First-principles data

The Ag$_\text{Si}^{×}$ defect (site 1 of 3) in La$_2$Ni$_3$AgSi$_4$ in #115 (30-atom cell, from the pure elements) was studied in GGA-PBEsol, where its formation energy E$_f$ equals 1.96 eV.
The V$_\text{Al}^{×}$ defect (next to 12 Al, 1 Ca and 1 Rh) in CaRhAl$_{11}$ in #2 (26-atom cell, from the pure elements) was studied in SevenNet-l3i5 (machine-learned potential), where its formation energy E$_f$ equals 0.61 eV.
Within r2SCAN+SOC, the V$_\text{Pd}^{×}$ defect in Ba$_2$YPdO$_6$ in #225 (40-atom cell, from the pure elements) is found to have a formation energy E$_f$ of 9.85 eV.
Within optB88-vdW, the Ga$_\text{Ag}^{×}$ defect in CaAg$_3$Ga$_2$ in #191 (36-atom cell, from the pure elements) (remark: doubtful: it includes the strain energy of another functional's geometry) is found to have a formation energy E$_f$ of -0.06 eV.